Computed values

C15 LuRh2 (Fd-3m) | linear response in r2SCAN | λep (r2SCAN): 0.33
PbPd3 (I4/mmm) | linear response in r2SCAN | λep (r2SCAN): 0.21
RhAs (Pnma) | linear response in r2SCAN | λep (r2SCAN): 0.45
BeBrY (P-3m1) | linear response in r2SCAN | λep (r2SCAN): 0.59
Tc2TiZr2 (I4/mmm) | linear response in r2SCAN | λep (r2SCAN): 1.66
OsPb2Zr6 (P-62m) | linear response in r2SCAN | λep (r2SCAN): 1.17
Be2CuPt (Fm-3m) | linear response in r2SCAN | λep (r2SCAN): 0.52
SrAg2Si2 (I4/mmm) | linear response in r2SCAN | λep (r2SCAN): 0.26
H6NaRuTh (F-43m) | linear response in r2SCAN | λep (r2SCAN): 0.42
Cu2GaSr2 (P-3m1) | linear response in r2SCAN | λep (r2SCAN): 0.31
ScZr (P4/mmm) | linear response in r2SCAN | λep (r2SCAN): 0.79
MgPbY (I4/mmm) | linear response in r2SCAN | λep (r2SCAN): 0.20
B6Mo2Sc (R-3m) | linear response in r2SCAN | λep (r2SCAN): 0.70
AgNa2Sn (F-43m) | linear response in r2SCAN | λep (r2SCAN): 0.43
Re2OsSi2 (I4/mmm) | linear response in r2SCAN | λep (r2SCAN): 0.41
Na2PdZnH6 (Fm-3m) | linear response in r2SCAN | λep (r2SCAN): 0.53
AuTlPb (F-43m) | linear response in r2SCAN | λep (r2SCAN): 0.84
BaNb2O6Ta2 (P4/mmm) | linear response in r2SCAN | λep (r2SCAN): 0.23